Compound, Symmetry, System, Method, Remark, Result
(2×1)-reconstructed Ge(100) surface with each dimer capped by one SH and one H and all SH on the same side of the row, -, "band of the bend of GeH bonded to three Ge (8 modes per cell), slab model with a cell area of 1.3 nm²", r2SCAN+rVV10, -, minimum harmonic wavenumber among the band's modes 534 cm^-1; highest harmonic frequency in the band 556 cm^-1
bare Cu(111) surface, -, "reaction Ru(EtCp)2 → C14H17Ru* + H* (by C-H scission; Ru(EtCp)2 = bis(ethylcyclopentadienyl)ruthenium) at a full inhibitor layer of 3-hexyne (bound by hexyne → C6H9* + ½ H2; 2.7 per nm²), less one molecule per cell,, 1.48 nm² periodic slab model", optB88-vdW//r2SCAN+rVV10, "not checked against measurements; the inhibitors move aside, over an unknown barrier", "E_TS relative to the separated reactants 0.69 eV; transition-state energy relative to the adsorbed state 1.88 eV; transition-state destabilization by the inhibitor (positive if raised), inhibited minus uninhibited surface at their respective best sites 0.52 eV; ΔE, separated reactants → adsorbed products -0.15 eV"
InSb, #216, "(111) intrinsic stacking fault, ε_xx = ε_yy = −2%, with x and y in the plane", HSE06 on r2SCAN geometries, -, "fault-induced potential step ΔV (electron potential energy), crossing towards the cation face -0.006 eV"
reaction SiF4(g) + Si2H6(g) → SiH3SiF3(g) + SiH3F(g), -, -, transition-state theory with Eckart tunneling on PW6B95-D3(BJ)//ωB97X-D3(BJ), not checked against measurements, log₁₀[k_∞(100 °C)/(cm³ molec⁻¹ s⁻¹)] -45.0; log₁₀[k_∞(200 °C)/(cm³ molec⁻¹ s⁻¹)] -38.4; log₁₀[k_∞(300 °C)/(cm³ molec⁻¹ s⁻¹)] -34.1; log₁₀[k_∞(400 °C)/(cm³ molec⁻¹ s⁻¹)] -31.0
layered hexagonal (held flat) GaN with Gd on 50% of the cation sites, -, "stress-free, one quasi-random Ga24Gd24N48 cell", r2SCAN+rVV10, the same calculation in HSE06 missed its lab check; 4f levels left out, computed electronic band gap (counting any defect levels) 1.4 eV
B-Ta2O5, -, point defect Mg_i, DFT-HSE06, this charge state isn't settled, "closest magnesium–oxygen distance, charge state +2 1.96 angstrom"
amorphous InGaZnO4 (cooled at 3 K/ps), -, "In atom (neighbours O at 2.15, 2.25, 2.26, 2.39 and 2.45 Å; nearest metal Ga at 3.10 Å; 1.84 Å from the defect) with the most spin in its sphere at an O vacancy (charge +1; the missing O was bonded to 3 In; nearest metals In at 1.8 Å, In at 2.3 Å, In at 2.4 Å, Ga at 2.9 Å and Ga at 3.5 Å)", HSE06 on r2SCAN geometries, not checked against measurements; a learned potential made the glass; it may ionize in a larger cell; this method's Ga and In couplings were 30 to 70% too small in two measured radicals; the isotropic part lacks core polarization; this form is never the stable one in HSE06, ¹¹⁵In isotropic hyperfine coupling constant 4698 MHz; smallest-magnitude principal value of the ¹¹⁵In hyperfine tensor 4638 MHz; intermediate-magnitude principal value of the ¹¹⁵In hyperfine tensor 4639 MHz; principal hyperfine parameter A_ii of ¹¹⁵In (largest in magnitude) 4817 MHz
diamond (C), -, "Si_C-H_i pair, charge +1, C1 symmetry, local vibrational mode: the highest of 2, an asymmetric C-H-C stretch", PBEsol at r2SCAN's lattice, "rough, as the stretch pulls hard on its neighbours", "harmonic vibrational frequency (96-site supercell, single k-point) 2838 cm^-1"
wurtzite AlN with Sc on 8.33% of the cation sites, -, "(0001) film at 0% biaxial strain, one quasi-random Al44Sc4N48 cell", DFT (LDA), the same calculation in HSE06 missed its lab check, computed electronic band gap (counting any defect levels) 4.1 eV
Al2O3/SiO2 (IL)/Si(001), -, Al atom (bonded to 4 O at 1.74 to 1.80 Å; 4.5 Å into the amorphous Al2O3 from the SiO2/Al2O3 interface nearest the channel's lower face) in a stack, PBEsol ΔSCF on HSE06 geometries, atoms' shifts narrowly missed their lab check; one small model of the interface; a final state kept from drawing electrons into an empty level; the frozen core made Al's shifts 12% off in test molecules, ΔBE(Al 2p) vs. the amorphous Al2O3 interior mean -0.41 eV; initial-state contribution to the Al 2p core-level shift relative to the mean line inside the amorphous Al2O3 -0.42 eV; final-state (relaxation) component of the Al 2p chemical shift referenced to the mean peak position inside the amorphous Al2O3 0.01 eV
"amorphous Al2O3 with 7.2 OH per nm², carrying the product of MoF6 → MoF5* + F* (with one of the surface's O pulled off it and onto the Mo in the product's settled form, so that the unit has no bond to the surface)", -, "reaction MoOF5* + H2 → MoHF5(OH)*, 1.11 nm² periodic slab model", optB88-vdW//r2SCAN+rVV10, not checked against measurements; one patch of a glass that a learned potential made; the precursor's own reaction is doubtful; the slab has a lower form, "transition-state energy relative to the adsorbed state 2.36 eV; E_TS relative to the separated reactants 2.25 eV; ΔE, separated reactants → adsorbed products 1.28 eV"
bare Ru(0001), -, "reaction RuO4 → RuO3* + O* at a full inhibitor layer of (dimethylamino)trimethylsilane (bound by SiMe3(NMe2) → SiC5H14N* + ½ H2; 1.9 per nm²), 1.57 nm² cell", rev-vdW-DF2//r2SCAN+rVV10, "not checked against measurements; its electronic state is in doubt; the inhibitors move aside, over an unknown barrier", "ΔE, separated reactants → adsorbed products -3.88 eV"
GaN, -, "point defect Ag_Ga, most favourable atomic arrangement for each defect charge", DFT-HSE06, not checked against measurements, "ΔE^f (q = -2, E_F = E_v, hydrostatic, ΔV/V_0 = -1.5%) 182 meV; ΔE^f (q = -2, E_F = E_v, hydrostatic, ΔV/V_0 = +1.5%) -181 meV; formation energy at -2% (001) biaxial strain relative to the unstrained crystal, charge state -2, Fermi level at the valence band maximum 206 meV; formation energy at +2% (001) biaxial strain relative to the unstrained crystal, charge state -2, Fermi level at the valence band maximum -551 meV; change in defect formation energy at -1% strain under uniaxial stress along [100] for charge state -2, most favorable orientation, Fermi level at the VBM -37 meV; change in defect formation energy at +1% strain under uniaxial stress along [100] for charge state -2, most favorable orientation, Fermi level at the VBM -118 meV"
Ga3≡N• dangling bond near the Al2O3/GaN(0001) interface, -, "depth 1.3 Å in the GaN, N-polar (000-1) face against Al2O3, interface 2", DFT-HSE06, one site in one model; shallow levels aren't counted, "charge state with minimum formation energy at the GaN VBM 0.00 e; favored charge state under n-type-limit conditions, E_F = E_C of GaN -1 e"
clean RuAl(110) surface, -, "C atom (bonded to 2 O, and to Ru of the surface) of intact adsorbed CO2, adsorbate coverage of 1.00 per nm²", RPBE ΔSCF on r2SCAN+rVV10 geometries, "its lab check passed, but had no case like this", "C 1s BE (vs. E_F, one-point calibration to experiment) 286.85 eV"
surface reaction SiF2I2* → SiFI2* + F* on the Si-terminated IrSi(011) surface (axes b < a < c), -, -, harmonic transition-state theory on RPBE//rev-vdW-DF2, "only an estimate, as no saddle converged", "log₁₀(k_−1/s⁻¹), reverse step, per site with θ = 1 for each reacting adsorbate, T = 300 °C -6.1; log10 of the reactive sticking probability at 300 °C -12.7"
"methylated amorphous SiO2 (a model of SiOCH), with 2.8 Si-CH3 and 1.4 OH per nm²", -, "reaction OH* + Si(nBu)(OH)3 → C4H11O3Si* + H2O (Si(nBu)(OH)3 = butyltrihydroxysilane), 1.45 nm² cell, gas at 10 Pa", transition-state theory on r2SCAN+rVV10, this method missed its lab check on sticking probabilities; one patch of a glass that a learned potential made; the slab may have a lower form; with estimated vibrations, "log10 of the site-normalised net rate (s⁻¹) at 150 °C, parallel reactions not considered -7.0; log10 of the site-normalised net rate (s⁻¹) at 250 °C, parallel reactions not considered -6.3; log10 of the site-normalised net rate (s⁻¹) at 350 °C, parallel reactions not considered -5.8; log10 of the site-normalised net rate (s⁻¹) at 450 °C, parallel reactions not considered -5.4"
SiO2 on Si(001) under 1.5% biaxial tension, -, O atom (bonded to 2 Si at 1.63 to 1.65 Å with an angle of 132°; 3.4 Å from the defect's centre; 1.7 Å into the amorphous SiO2 from the interface) at an O vacancy (charge 0; 0.3 Å into the Si from the interface) in a stack, HSE06 ΔSCF, atoms' shifts narrowly missed their lab check; one small model of the interface, change in the same atom's O 1s binding energy on introducing the defect 0.03 eV
one O-for-Si substitution 2.5 Å deep in tetragonal WSi2(112) with Si termination, -, -, rev-vdW-DF2, "metastable, as a structure with a displaced host atom lies over 1 eV lower", h_O above the clean-surface top atomic plane -2.96 angstrom; Δr(O) relative to the lattice site 0.46 angstrom; minimum O–W interatomic distance 2.07 angstrom; minimum O–Si interatomic distance 2.40 angstrom; Bader charge on O -1.04 e; maximum displacement of the host atoms 0.43 angstrom
the reaction Rh(C2H4)2(Cp)* + O* → Rh(cyclo[CCHCHCHCH])(C2H4)2* + OH* on Rh(211), -, -, harmonic transition-state theory on optB88-vdW//rev-vdW-DF2, the same calculation in rev-vdW-DF2 missed its lab check on barriers, "200 °C forward rate constant per site at unit coverages, log10(k/s⁻¹) -1.1; 300 °C forward rate constant per site at unit coverages, log10(k/s⁻¹) 1.4; 400 °C forward rate constant per site at unit coverages, log10(k/s⁻¹) 3.1; log₁₀(k_−1/s⁻¹), reverse step, per site with θ = 1 for each reacting adsorbate, T = 300 °C -11.7"
Si at the Ir(111)/TaN(0001) coincidence interface with Ta-terminated WC-type TaN, -, "most stable site, solute coverage 1 atom per 1.02 nm², 16:13 coincidence cell, 13.9° rotation, TaN strained 2.7% and 2.7%", DFT-r2SCAN, "an idealized interface, with no sites tried inside the TaN", minimum Si-Ir distance from the solute 2.44 angstrom; minimum Si-Ta distance from the solute 2.63 angstrom; Q_Bader(Si solute) 0.94 e; Voronoi volume V_V of solute Si 13.6 Å³
θ-CuAl2 with W substituted on Al sites at the (101)[010] symmetric tilt grain boundary, -, one segregated atom for every 0.92 nm² of boundary, DFT-PBEsol, not checked against measurements; a lower structure of the clean boundary exists, "Δ(2γ_int) per solute atom in the Rice-Wang model, solute at its most stable site on either fracture surface (negative = embrittling) 0.24 eV"
h-BN, P63/mmc, O on N's site, r2SCAN+rVV10, -, "closest oxygen–boron distance, charge state 0 1.45 angstrom; O off-site displacement, q = 0 0.17 angstrom; closest oxygen–boron distance, charge state -1 1.42 angstrom; O off-site displacement, q = -1 0.34 angstrom"
K impurity at the Σ9 (221)[1-10] symmetric tilt grain boundary in face-centered cubic Au, -, "one solute per 0.77 nm² of GB, occupying the most loosely packed Au site", DFT-r2SCAN, this method missed its lab check, segregation energy from substitutional solution in bulk gold (negative when the solute is bound) -1.01 eV